## CsRb<sub>2</sub>KH<sub>4</sub> (P4/mmm, tetragonal)
PET-OMat-S (machine-learned potential) results
mean atomic volume: 28.3 Å³/atom

## SrBeSbH (P3m1, trigonal), -1.5% [0001] uniaxial strain
DFT-PBEsol results
mean atomic volume: 18.3 Å³/atom

## HfPt<sub>2</sub>Au (I4/mmm, tetragonal), -1% (001) biaxial strain
DFT-PBEsol results
mean atomic volume: 16.2 Å³/atom

## ScAg<sub>2</sub>In<sub>4</sub> (P4/mmm, tetragonal)
OFR2 results
mean atomic volume: 21.5 Å³/atom

## Al<sub>3</sub>PAs<sub>2</sub> (P3m1, trigonal), at 6 GPa
DFT (r2SCAN) results
mean atomic volume: 20.7 Å³/atom

## Sr<sub>2</sub>Ca<sub>2</sub>Mg<sub>2</sub>AsP<sub>3</sub> (Cm, monoclinic)
BEEF-vdW results
mean atomic volume: 25.7 Å³/atom

## NbVO<sub>5</sub> (Ama2, orthorhombic)
hybrid DFT (HSE06) results
mean atomic volume: 20.1 Å³/atom

## Fr2YInI6 (Fm-3m)
PET-MAD-S 1.6 (machine-learned potential) results
mean atomic volume: 50.9 Å³/atom